DFT results

- Ba₅Al₆ [P-6m2]: WC density of states within about 0.4 eV of the Fermi level 0.670 states/eV per atom
- LaNi₂N₄ [I4₁/a]: rMS-RPBEl density of states within about 0.4 eV of the Fermi level 0.884 states/eV per atom